{"formula": "Ge:P (30 nm, 2×10¹⁹ cm⁻³) on Ge:Ga (1×10¹⁷ cm⁻³) after 550 °C/20 s annealing", "xc": "VASP (r2SCAN) with the Fermi model", "N_active at the surface [10¹⁹ cm⁻³]": 1.58}
{"formula": "junction formed from 40 nm of Si containing 5×10²⁰ As atoms/cm³ over 1×10¹⁸ B atoms/cm³ by a drive-in of 0.002 s at 1250 °C with the interstitial density multiplied by 5", "xc": "r2SCAN solubility by mass action in a pair-diffusion simulation", "N_active at the surface [10¹⁹ cm⁻³]": 24.0}
{"formula": "40 nm P-doped Si (5×10²⁰ cm⁻³) on B-doped Si (1×10¹⁸ cm⁻³) after annealing at 1250 °C for 0.001 s", "xc": "r2SCAN solubility by mass action in a pair-diffusion simulation", "N_active at the surface [10¹⁹ cm⁻³]": 32.3}